Computed values

β-Si$_3$N$_4$, phosphorus interstitial, charge +2, 1 unpaired electron
functional: PBEsol
distance between P and its nearest N neighbour: 1.94 Å
spring constant for stretching between phosphorus and the closest nitrogen atom: 2.4 eV/Å²
P–N distance to the 2nd nearest N atom: 1.95 Å
P–N stretching force constant for the 2nd nearest N atom: 2.7 eV/Å²